Calculated properties

Compound	Space group	Case	Functional	Result
BiMoO4(100)	Cmcm	terminated by BiMoO4 over BiMoO4	r²SCAN	outward shift δz of outer Bi atoms with respect to mid-slab -0.12 Å; outward shift δz of outer Mo atoms with respect to mid-slab -0.10 Å
Sr3TiO5(111)	I4/mcm	terminated by half a layer of Sr2Ti2 over SrO3	r²SCAN	outward shift δz of outer Ti atoms with respect to mid-slab 0.09 Å; outward shift δz of outer Sr atoms with respect to mid-slab -0.46 Å
V6Si5(110)	Ibam	terminated by Si over Si and Si	r²SCAN	outward shift δz of outer Si atoms with respect to mid-slab -0.02 Å
Sr2Cu2HfS5	C2/m	(31-1) surface, ending in Cu over SrS	r²SCAN	outward shift δz of outer Cu atoms with respect to mid-slab -0.58 Å
chromium(III) nitride(111)	Cmcm	terminated by half a layer of Cr over N	r²SCAN	outward shift δz of outer Cr atoms with respect to mid-slab -0.23 Å
Y6PtS5(010)	C2/m	terminated by Y2S2 over Y2PtS	r²SCAN	outward shift δz of outer S atoms with respect to mid-slab 0.04 Å; outward shift δz of outer Y atoms with respect to mid-slab -0.12 Å
TiFeSb(100)	F-43m	terminated by half a layer of Fe over TiSb	r²SCAN	outward shift δz of outer Fe atoms with respect to mid-slab -0.14 Å
GdNiP(10-10)	P63/mmc	terminated by half a layer of Gd over NiP	r²SCAN	outward shift δz of outer Gd atoms with respect to mid-slab -0.27 Å
Sc6Zr2N(010)	C2/c	terminated by 4 Sc over Sc2Zr2N	r²SCAN	outward shift δz of outer Sc atoms with respect to mid-slab -0.04 Å
Sc2CrIrO8(001)	Cmmm	terminated by half a layer of CrO2 over ScO2	r²SCAN	outward shift δz of outer Cr atoms with respect to mid-slab -0.41 Å; outward shift δz of outer O atoms with respect to mid-slab 0.22 Å
rock-salt europium monosulfide(111)	-	terminated by half a layer of Eu over S	r2SCAN+rVV10	outward shift δz of outer Eu atoms with respect to mid-slab -0.20 Å
CaZn2Ge2(001)	I4/mmm	terminated by half a layer of Ca over Ge	r²SCAN	outward shift δz of outer Ca atoms with respect to mid-slab -0.35 Å
BiCuO3	Pnma	(100) surface, ending in Bi over 2 O	r²SCAN	outward shift δz of outer Bi atoms with respect to mid-slab -0.27 Å
MgNb2O6	Pbcn	(110) surface, ending in O over O and MgNb	r²SCAN	outward shift δz of outer O atoms with respect to mid-slab 0.05 Å
CaZn(110)	Cmcm	terminated by Ca over Zn	r²SCAN	outward shift δz of outer Ca atoms with respect to mid-slab -0.20 Å
iron(II) pyroborate(10-2)	P-1	terminated by O over O and Fe2B2O	r2SCAN+U	outward shift δz of outer O atoms with respect to mid-slab -0.15 Å
iridium(10-10)	P63/mmc	terminated by Ir over 2 Ir	r²SCAN	outward shift δz of outer Ir atoms with respect to mid-slab -0.16 Å
GeVO4(110)	I41md	terminated by 2 O over GeV	r2SCAN+U	outward shift δz of outer O atoms with respect to mid-slab 0.09 Å
HfAu3(021)	Pmmn	terminated by HfAu3 over HfAu3	r²SCAN	outward shift δz of outer Au atoms with respect to mid-slab -0.08 Å; outward shift δz of outer Hf atoms with respect to mid-slab -0.37 Å
MnRh2O4	Fd-3m	(100) surface, ending in half a plane of Mn over 2 O	r2SCAN+U	outward shift δz of outer Mn atoms with respect to mid-slab -1.25 Å
L12 CuAu3(111)	-	terminated by CuAu3 over CuAu3	r²SCAN	outward shift δz of outer Cu atoms with respect to mid-slab -0.14 Å; outward shift δz of outer Au atoms with respect to mid-slab 0.04 Å
stannic sulfide(100)	Fd-3m	terminated by SnS2 over SnS2	r²SCAN	outward shift δz of outer Sn atoms with respect to mid-slab -0.21 Å
SrAlO(BO3)	Pccn	(110) slab, terminated by O over O and Al	r²SCAN	outward shift δz of outer O atoms with respect to mid-slab -0.46 Å
Cu2MgV2O8(001)	P21/c	terminated by O over Mg	r²SCAN	outward shift δz of outer O atoms with respect to mid-slab -0.15 Å